crystal, space group, theory, remark, mixing energy relative to CaO and ZnO in the Fm-3m structure [meV per atom]
Ca₃ZnO₄, "Pm-3m, no. 221", DFT (PBEsol), doubtful: the cell and its end members may not have kept one structure, 64.74
CaZn3O4, Pm-3m, DFT (PBEsol), doubtful: the cell and its end members may not have kept one structure, 81.08